Simulation summary

| Compound | Space group | Method | Remark | E above hull [meV/atom] | Crystallographic density D<sub>x</sub> [g/cc] | Total magnetic moment without the 4f contribution [μB per formula unit] | Formation energy E<sub>f</sub> calculated with spin–orbit coupling (SOC) [eV/atom] |
|---|---|---|---|---|---|---|---|
| Sm2Co(SO4)2(TeO3)2 | P-1 | r2SCAN+U | 4f levels left out | 0.0 | 5.05 | 3 | -2.128 |